Simulation summary

DFT (r2SCAN) predicts that BaCa2MgPd in #123 has an ε′(633 nm) of -5.6 and an imaginary part of the dielectric function at 633 nm of 9.5.
DFT (r2SCAN) predicts that Rh4PdZn5 in #123 has an ε′(633 nm) of -1.3 and an imaginary part of the dielectric function at 633 nm of 15.
DFT (r2SCAN) gives La2ScAg in #44 an ε′(633 nm) of -8.2 and an imaginary part of the dielectric function at 633 nm of 19.
DFT (r2SCAN) gives Sc2Ni3Si4 in #64 an ε′(633 nm) of 1.3 and an imaginary part of the dielectric function at 633 nm of 19.
DFT (r2SCAN) predicts that Y2Pt4Zn3 in #64 has an ε′(633 nm) of -0.15 and an imaginary part of the dielectric function at 633 nm of 17.
DFT (r2SCAN) gives Ca2Rh3IrP4 in #115 an ε′(633 nm) of -3.2 and an imaginary part of the dielectric function at 633 nm of 16.
r²SCAN+rVV10 gives La2RhTe in #166 an ε′(633 nm) of 11 and an imaginary part of the dielectric function at 633 nm of 6.8.
DFT (r2SCAN) predicts that Am2O2Cl in P-3m1 has an ε′(633 nm) of 4.9 and an imaginary part of the dielectric function at 633 nm of 1.2.
DFT (r2SCAN) predicts that Cu4Au4Al3 in #139 has an ε′(633 nm) of -18 and an imaginary part of the dielectric function at 633 nm of 14.
DFT (r2SCAN) predicts that Ag4Au2Bi3 in C2/m has an ε′(633 nm) of -12 and an imaginary part of the dielectric function at 633 nm of 25.
DFT (r2SCAN) predicts that CrB-type ZrAl in Cmcm has an ε′(633 nm) of 2.7 and an imaginary part of the dielectric function at 633 nm of 16.
DFT (r2SCAN) predicts that YGaGe in #9 has an ε′(633 nm) of 1.8 and an imaginary part of the dielectric function at 633 nm of 20.
DFT (r2SCAN) gives HfIr2Si2 in #129 an ε′(633 nm) of 3.6 and an imaginary part of the dielectric function at 633 nm of 16.
DFT (r2SCAN) predicts that V4MoMn5 in P4/mmm has an ε′(633 nm) of 5.6 and an imaginary part of the dielectric function at 633 nm of 19.
DFT (r2SCAN) gives Ca5YS6 in #12 an ε′(633 nm) of 2.8 and an imaginary part of the dielectric function at 633 nm of 0.27.
DFT (r2SCAN) predicts that Nb2BeGe in P21/m has an ε′(633 nm) of 3.2 and an imaginary part of the dielectric function at 633 nm of 20.
DFT (r2SCAN) predicts that Nb14MoGa in #123 has an ε′(633 nm) of -11 and an imaginary part of the dielectric function at 633 nm of 24.
DFT (r2SCAN) predicts that LaZn2Al2 in #139 has an ε′(633 nm) of 1.7 and an imaginary part of the dielectric function at 633 nm of 24.
DFT (r2SCAN) predicts that Y2Pd14B5 in #141 has an ε′(633 nm) of -1.5 and an imaginary part of the dielectric function at 633 nm of 22.
r²SCAN+rVV10 gives AgBi4Te7 in #164 an ε′(633 nm) of 25 and an imaginary part of the dielectric function at 633 nm of 48.
DFT (r2SCAN) predicts that Ho2ReC2 in #62 has an ε′(633 nm) of 5.7 and an imaginary part of the dielectric function at 633 nm of 14.
DFT (r2SCAN) predicts that Pd2CuGa in #139 has an ε′(633 nm) of -5.7 and an imaginary part of the dielectric function at 633 nm of 15.
DFT (r2SCAN) gives Y2Cu3Si in Fmmm an ε′(633 nm) of -11 and an imaginary part of the dielectric function at 633 nm of 12.
DFT (r2SCAN) predicts that YPd14Au in #123 has an ε′(633 nm) of -12 and an imaginary part of the dielectric function at 633 nm of 17.